First-principles data

ZrHf2S4Se2 (C2/m), 2D sheet, 2 layers; PBE+D3(BJ); energy of cleavage 0.42 J m⁻²